DFT results

[HSE] Pb₂SnGeTe₄ (R3m, No. 160): magnetic moment = 0.00 μB per atom
[PBE0] BaSrSiO₃(CN₂) (R3c, No. 161): magnetic moment = 0.00 μB per atom
[r²SCAN] MgSn₂Sb₃ (P-3m1, No. 164): magnetic moment = 0.00 μB per atom
[r²SCAN] L12 ScAl₃ (Pm-3m, No. 221): magnetic moment = 0.00 μB per atom
[r²SCAN] CaZrSiF2 (P3m1): magnetic moment = 0.00 μB per atom
[r²SCAN] LiAgCdSnSe₄ (Pc, No. 7): magnetic moment = 0.00 μB per atom
[r2SCAN+rVV10] La₃Sb₂S (P-3m1, No. 164): magnetic moment = 0.00 μB per atom
[r²SCAN] Tl₂Pd₃PtSe₆ (R-3m, No. 166): magnetic moment = 0.00 μB per atom
[r²SCAN] Na3MgN (P4/nmm): magnetic moment = 0.00 μB per atom
[r²SCAN] Be₂SnGeP₄ (P222₁, No. 17): magnetic moment = 0.00 μB per atom
[r2SCAN+rVV10] SrGa₂Si₂As₂ (R-3m, No. 166): magnetic moment = 0.00 μB per atom
[r2SCANh] AlGe2As (Pmn21): magnetic moment = 0.00 μB per atom
[r²SCAN] Ca₂AlO₄ (I4/mmm, No. 139): magnetic moment = 0.14 μB per atom
[GGA-PBEsol] Ru₂Ir₂BeSi₂ (Pnma, No. 62): magnetic moment = 0.00 μB per atom
[r²SCAN] CaTe (P6₃/mmc, No. 194): magnetic moment = 0.00 μB per atom
[r2SCAN+rVV10] HgCdBr₄ (R-3m, No. 166): magnetic moment = 0.00 μB per atom